Task: estimate the HSE06 result for Li₅O₅Sb [No. 12].
Answer: formation energy -1.97 eV per atom